Simulation summary

With vdW-DF, we obtain for the (001) facet of La2Mg (space group Cmcm, orthorhombic) (5.7 Å film) (remark: doubtful: the cells may differ in a second way, such as a distortion that only some of them made, so their differences needn't come from the stated change) a work function Φ of 2.47 eV.
Calculations on Mg-site Ag (Ag_Mg) in AlPt2Mg (space group I4/mmm, tetragonal) (1 in 8) with r2SCAN+SOC (remark: doubtful: it includes the strain energy of another functional's geometry) yield a substitution energy E_sub of 1.53 eV.
Calculations on Te-site Sb (Sb_Te) (site 1 of 2) in In4Te2SeS (space group R3m, rhombohedral) (1 in 8) with SevenNet-0+D3(BJ) (machine-learned potential) yield a substitution energy E_sub of 0.99 eV.
With HSE06, we obtain for Zn3Sr3BaF14 (space group P31m, trigonal) (remark: doubtful: it includes the strain energy of another functional's geometry) a ΔH_mix relative to Sr4Zn3F14 (P-62m) and Ba4Zn3F14 (P-62m) of 13.64 meV atom⁻¹.
Calculations on Cu-site Ag (Ag_Cu) (site 1 of 2) in GaCu3Hf2 (space group Fmmm, orthorhombic) (5.56% Ag) with r2SCAN+SOC (remark: doubtful: the cells may differ in a second way, such as a distortion that only some of them made, so their differences needn't come from the stated change) yield a density of states within about 0.4 eV of the Fermi energy of 0.644 states/eV per atom.
With r2SCAN+SOC, we obtain for the (110) facet of InSrBa (space group F-43m, cubic) (8.6 Å film) (remark: doubtful: it includes the strain energy of another functional's geometry) a specific surface energy of 0.45 J/m^2.
Calculations on TlGa3S4 (space group I422) with PBEsol yield a frequency of the highest optical mode at Γ in the computed cell of 375.1 cm-1.
With HSE06, we obtain for iron disilicide (space group P4/mmm, tetragonal) a density of states within about 0.4 eV of the Fermi energy of 0.273 states/eV per atom.
With TM, we obtain for In3Sc2La (space group P4/mmm, tetragonal) a density of states within about 0.2 eV of the Fermi energy of 0.636 states/eV per atom.
Calculations on the (010) facet of Cd2Mg2STe3 (space group Cm, monoclinic) (8.9 Å film) with r2SCAN yield a VBM depth below vacuum of 5.94 eV.
Calculations on Ni2CuPt6WMo2 (space group Cmmm, orthorhombic) with HSE06 yield a calculated Eg of 0.00 eV.
With r2SCAN, we obtain for Pd-site Zn (Zn_Pd) (site 4 of 4) in InPd9Nb2 (space group P4/mmm, tetragonal) (1 in 18) a unit-cell parameter a of 3.949 Å, a cell parameter along the c axis of 11.99 Å, a mean dopant-site bond length (CN = 12) of 2.804 Å and a lattice volume change on a per-atom basis of 0.070 %.